Q: What does rev-vdW-DF2 give for CH2C(CH)OH* on Ru(10-15)?
A: The shortest bond from adsorbate C to surface Ru is 2.06 Å, the shortest bond from adsorbate O to surface Ru is 2.39 Å, the longest C-H bond length within the adsorbate is 1.14 Å, the longest C-C bond length within the adsorbate is 1.44 Å, the C-O bond length within the adsorbate is 1.40 Å and the O-H bond length within the adsorbate is 1.01 Å.